First-principles data

Calculations on AgAlSeS (space group I212121) (-1% biaxial strain in the (001) plane) with HSE06 yield a calculated direct band gap of 2.715 eV. Calculations on CuAu-ordered InGaSb2 (space group P-4m2) (+1% uniaxial strain along [110]) with SCAN yield a strain energy of 0.353 meV per atom and a uniaxial normal stress (compression negative) of 0.405 GPa. With PBE, we obtain for Al7As4Sb3 (space group R3m) (+1% biaxial strain in the (0001) plane) an a of 4.246 Å, a unit-cell parameter c of 71.81 Å, a density of 3.795 g/cc, a nearest-neighbor distance averaged over all atoms of 2.542 Å, a shortest Al nearest-neighbour distance of 2.488 Å and a longest center-to-vertex distance in the Al coordination polyhedron of 2.686 Å. With PBE, we obtain for Cr2PI (space group Pmn21, orthorhombic) (+1% [001] uniaxial strain) a longest center-to-vertex distance in the Cr coordination polyhedron of 2.464 Å and a strain averaged over the two transverse directions of -0.301 %. With PBE, we obtain for SnTiZr2Te8 (space group P2/m, monoclinic) an atomic volume of 32.1 Å3/atom. With vdW-DF2, we obtain for CuTaO3 (space group R-3c) (remark: doubtful) a hole effective mass (harmonic mean over directions) of 2.691 m0. Calculations on MgCu2-type Al2Sc with LDA yield an atomic volume of 17.0 Å3/atom. Calculations on CoPtW6 (space group Pm-3, cubic) with EAM (force field) yield an atomic volume of 16.1 Å3/atom. Calculations on CaCdF4 (space group P4/mmm) (+1.6% biaxial strain in the (100) plane) with PET-OMAD-S+D3(BJ) (machine-learned potential) (remark: without LO-TO splitting) yield an ω_max(Γ) of 382 1/cm. With HSE06, we obtain for V3Bi3N8 (space group Pm, monoclinic) (-2.4% [100] uniaxial strain) a calculated direct band gap of 1.385 eV. Calculations on ordered In0.875Al0.125P0.875As0.125 (space group Pm, monoclinic) with r²SCAN yield a shortest In nearest-neighbour distance of 2.529 Å and a longest center-to-vertex distance in the In coordination polyhedron of 2.615 Å. Calculations on Cs4HgP2 (space group R-3m) with rev-vdW-DF2 yield a m_e* of 0.28 m0. With PBEsol, we obtain for GeSiCSn (space group R3m, rhombohedral) an enthalpy of formation of 0.43 eV per atom. Experimentally, ScN (Fm-3m) has a Debye temperature of 721 K. Calculations on rock-salt ScN (space group Fm-3m) with PBEsol yield an isotropic Poisson ratio (VRH) of 0.189, a longitudinal wave velocity of the polycrystalline aggregate of 10.02 km/s, an aggregate shear-wave velocity V_S of 6.203 km/s and a Debye temperature from elastic constants of 912.2 K. Measurements on NaFeO2 (orthorhombic, Pna21) find a formation enthalpy of -698.3 kJ/mol (298 K). Calculations on γ-sodium ferrite with PBEsol yield an enthalpy of formation of -1.53 eV per atom. Calculations on bismuth vanadium tetraoxide (space group Cmmm, orthorhombic) with PET-MAD-S 1.6 (machine-learned potential) yield a wavenumber of the lowest-lying optical phonon at the Brillouin zone centre (negative if imaginary) of -432.9 1/cm. With HSE06, we obtain for barium ferroniobate (space group I4/mmm, tetragonal) a net magnetization of 0.50 μB/atom. Calculations on In3GaSbAs3 (space group Pm) with PBE yield an avg. NN distance at the Sb site (4 neighbors) of 2.802 Å. Calculations on TaMoN2Cl2 (space group P-6m2) with PBE+D3(BJ) yield a density of 7.397 g/cc, a nearest-neighbor distance averaged over all atoms of 2.289 Å, an a of 3.019 Å, a unit-cell parameter c of 10.69 Å and an avg. NN distance at the N site (3 neighbors) of 2.076 Å. With r²SCAN, we obtain for SnZn3Te4 (space group P4/mmm) an atomic volume of 25.7 Å3/atom. With PET-OMat-S (machine-learned potential), we obtain for ordered Si0.1875Ge0.8125 (space group P3m1, trigonal) (remark: without LO-TO splitting) an ω_max(Γ) of 378 1/cm. With GFN1-xTB (tight binding), we obtain for ordered Ge0.5Si2.5N4 (space group Pm, monoclinic) (ε_biax = +0.8% in the (010) plane) a hole effective mass (harmonic mean over directions) of 1.882 m0, a strain energy of 1.769 meV per atom and a mean in-plane stress σ_∥ (positive = tensile) of 3.028 GPa. With SevenNet-l3i5 (machine-learned potential), we obtain for Cu2AuSn (space group Fm-3m) an elastic modulus C11 of 92.79 GPa, an elastic modulus C12 of 110.6 GPa and an elastic modulus C44 of 17.03 GPa. With PBEsol, we obtain for Cu6Ni2Pt3Co (space group Pmm2, orthorhombic) (ε_biax = +1.2% in the (100) plane) a longest center-to-vertex distance in the Ni coordination polyhedron of 2.664 Å and a strain perpendicular to the (100) plane of -0.986 %.